Within r2SCAN on HSE06 geometries, a defect pair of an In monovacancy and a N-on-O substitution in bixbyite In2O3 (Ia-3, #206) (charge +1, spin 1/2, on the In site with 6 O at a mean 2.19 Å, about C1 symmetry, nucleus: In with 5 O at 2.08 to 2.22 Å, 3.43 Å from the atom with the most spin) (remark: this charge is never the stable one; the isotropic part lacks core polarization) is found to have an A_iso(¹¹⁵In) of 20.7 MHz and an anisotropic ¹¹⁵In hyperfine interaction constant b (A∥ = a + 2b) of 1.33 MHz.
A defect pair of a Mg-on-Hf substitution and a C-on-O substitution in orthorhombic hafnium oxide HfO2 (Pca21, #29) (charge +1, spin 1/2, on the O site with 3 Hf at a mean 2.10 Å, about C1 symmetry, nucleus: Hf with 7 O at 2.10 to 2.29 Å, 2.99 Å from the atom with the most spin) was studied in PBEsol on HSE06 geometries (remark: the electron may be partly the host's own), where its Voronoi spin population of the atom equals 0.013 electrons.
The V_Al–Cl complex in hexagonal titanium aluminum nitride Ti2AlN (P63/mmc, #194) was studied in r2SCAN+rVV10 on rescaled r2SCAN geometries (remark: not checked against measurements), where its base-10 logarithm of the number of vacancies per host atom needed to bind half of the chlorine atoms at 100 °C equals -52.5, its base-10 logarithm of the number of vacancies per host atom needed to bind half of the chlorine atoms at 400 °C equals -29.6 and its base-10 logarithm of the number of vacancies per host atom needed to bind half of the chlorine atoms at 800 °C equals -19.0.
Within r2SCAN on HSE06 geometries, a defect pair of a Hf-on-Zr substitution and a Ge-on-Zr substitution in monoclinic ZrO2 (charge +1, spin 1/2, about C1 symmetry, nucleus: O with 3 Zr at 2.06 to 2.15 Å, 2.62 Å from the atom with the most spin) (remark: in a test radical the isotropic part was over 25% off the all-electron value) is found to have an isotropic hyperfine interaction with the oxygen-17 nucleus of -14.7 MHz and an A_dip(¹⁷O) (A∥ = A_iso + 2A_dip) of -14.7 MHz.
Within r2SCAN+rVV10, the band of the rock of CH3 bonded to C (mixed with the rock of CH2 bonded to C and Ru; the higher in wavenumber of 2 such; one mode per cell) at the reacting site after the step O-H* + Ru(EtCp)(dmpd) → O-Ru(dmpd)* + EtCpH (dmpd = 2,4-dimethylpentadienyl) on (101) surface of α-cristobalite SiO2 with 4.9 Q³ silanols/nm² (1.6 nm² cell) (remark: such values missed their lab check in r2SCAN+rVV10; the product may have lower forms) is found to have a harm. freq. of 1083 1/cm.
Be on Ga's site next to Te on As's site in CuAu-I ordered InGaAs2 (P-4m2) (In and Ga in alternate (001) planes (the real alloy is mostly random), charge 0, Cs symmetry, local vibrational mode: the 2nd highest of 3) was studied in HSE06 at r2SCAN's lattice, where its harmonic wavenumber for a supercell of 64 lattice sites with single-k-point sampling equals 457 1/cm.
the Ge(GeH3)2(OH)-GeH3 germanium cluster model with its Ge-Ge bond oxidized by H2O2 and NH3 in aqueous solution (3 further explicit waters, etchant at 1 mol/L, its parts already together, multistep oxidation) was studied in ωB97M-V/SMD//B3LYP-D4 (remark: this method missed its lab check; in ωB97M-V/SMD it lies below a neighboring minimum, so is no barrier from that side), where its Gibbs energy of activation for TS1 measured from the separated reactants (Ge-O formation and H transfer, 25 °C) equals 33.4 kJ mol⁻¹.
A Zn atom (bonded to 4 O; 2.55 Å from the defect) at interstitial H (charge +1; as a hydroxyl; nearest metals Zn at 2.4 Å, Zn at 2.5 Å, Zn at 2.5 Å, Zn at 2.6 Å and In at 2.7 Å) in amorphous In-Zn oxide (In:Zn = 1:5) was studied in LAK on r2SCAN geometries (remark: such values missed their lab check; a learned potential made the glass), where its ⁶⁷Zn quadrupole coupling C_Q (eQV_zz/h) equals -15.6 MHz.
Within rev-vdW-DF2, Cl loss from SiH3Cl* to give SiH3* and Cl* on the Si-terminated (110) facet of Mo3Si already carrying 17.0 O adatoms per nm² (1.35 nm² cell) (remark: this method missed its lab check on clean surfaces' barriers; the layer has a lower arrangement that the search missed; the barrier may be too high, as the path starts above the reactants' lowest state; the surface itself rearranges; counts from the reactant's rearranged layer; the top may be too high, as its layer is in a higher form than the reactant's; the search may have missed a lower arrangement of the layer; may include a further rebuilding of the surface) is found to have a transition-state energy relative to the gas-phase reactant of 2.50 eV.
An O atom (bonded to 1 Al at 1.78 Å, 1 Ga at 1.87 Å and 1 In at 2.35 Å; bonded to the added Al; 3.9 Å into the amorphous InGa3Zn2O8 from the interface) at Al on Ga's site (charge 0; 2.1 Å into the amorphous InGa3Zn2O8 from the interface) in a stack of amorphous Al2O3 on amorphous InGa3Zn2O8 was studied in HSE06 ΔSCF (remark: atoms' shifts narrowly missed their lab check; one small model of the interface), where its O 1s core-electron binding energy shift (ΔCEBE), zeroed at the interior average of the amorphous InGa3Zn2O8 film without the defect equals -0.20 eV.
An O atom (neighbours Ga at 1.84 Å (which has 4 O), Zn at 2.00 Å (4 O), In at 2.14 Å (6 O), In at 2.36 Å (6 O)) in amorphous In-Ga-Zn-O (In:Ga:Zn = 2:1:3) (defect-free, quenched sample 5) was studied in r2SCAN ΔSCF (remark: not checked against measurements; a learned potential made the glass), where its XPS chemical shift ΔEb of the O 1s level relative to its mean in the defect-free film equals 0.31 eV.
Within RPBE//r2SCAN+rVV10, the reaction C2H5* + H* → C2H6(g) (recombinative desorption) at two bonded surface atoms (Ga-C2H5 and Sb-H) on GaSb (110) surface, otherwise clean (1.58 nm² cell) (remark: not checked against measurements) is found to have a reaction energy including product desorption of -0.92 eV, a ΔE(ads. products), pre-desorption reaction energy of -0.75 eV and an E_des of the gaseous product of -0.17 eV.